First-principles data

Formula & Space group & Theory & Median of the energy distribution of optical transitions [eV] \\
\hline
Ba$_{3}$As$_{2}$S$_{8}$ & P-3m1, No. 164 & HSE06 hybrid DFT & 7.338 \\